Calculated properties

Calculations on the etch step Cl2(g) → Cl (on the site's neighbour Si and the site's own Sn) + Cl (on the site's own Sn), with the surface's Si-Sn (the named bond) parted (the first reaction of Cl2 near the Sn-Si back bond of (*Si)2SnCl2; once the site has reacted with 1 Cl2; Sn in place of the reacting Si atom) on Cl-terminated Si(100)-(2×1) (one Cl per dimer atom) (in-plane cell area of 1.18 nm²) with r2SCAN+rVV10 (remark: not checked against measurements; includes the strain of a crowded layer) yield an adsorption energy before reaction (negative if bound) of -0.26 eV and a reaction energy (from the separated reactants to the product) of -2.23 eV.
With HSE06-D3(BJ)//r2SCAN+rVV10, we obtain for the etch step (*O)3Si(CH3) + OH(g) → (*O)3Si(CH2•) + H2O(g) (OH• taking H) on (101)-oriented α-cristobalite SiO2 with 4.9 single surface silanol groups per square nanometer (in-plane cell area of 1.63 nm²) (remark: not checked against measurements) an adsorption energy before reaction (negative if bound) of -0.49 eV, a reaction energy (from the separated reactants to the separated products) of -0.65 eV, a reaction energy (from the separated reactants to the adsorbed products, before desorption) of -1.28 eV and a desorption energy of the gaseous product of 0.62 eV.
With HSE06-D3(BJ)//r2SCAN+rVV10, we obtain for the etch step (*Ge)2(*GeI)GeI + Cl2(g) → (*Ge)2GeICl + *GeICl (Cl2 breaking the Ge-Ge dimer bond) on Ge(100)-(2×1), with one I on each dimer atom (1.28 nm² cell) (remark: not checked against measurements) an adsorption energy before reaction (negative if bound) of -0.26 eV, a reaction energy (from the separated reactants to the product) of -0.39 eV and a reaction energy (from the separated reactants to the product, at the best site found) of -0.78 eV.
With rev-vdW-DF2//r2SCAN+rVV10, we obtain for the reaction N-SiH(NH2)2* + NH3 → N-Si(NH2)3* + H2 (co-reactant's ligand exchange; following N-H* + SiH2Cl2 → N-SiH2Cl* + HCl and then N-SiH2Cl* + NH3 → N-SiH2(NH2)* + HCl and then N-SiH2(NH2)* + NH3 → N-SiH(NH2)2* + H2; the grafted Si is bonded to one NH of the surface) on β-Si3N4(0001) with 6.0 NH2 and 6.0 NH per nm² (1.50 nm² cell) (remark: not checked against measurements) an adsorption energy before reaction (negative if bound) of -0.34 eV, a reaction energy (from the separated reactants to the separated products) of -0.47 eV, a reaction energy (from the separated reactants to the separated products, at the best site found) of -0.50 eV, a reaction energy (from the separated reactants to the adsorbed products, before desorption) of -0.55 eV and a desorption energy of the gaseous product of 0.08 eV.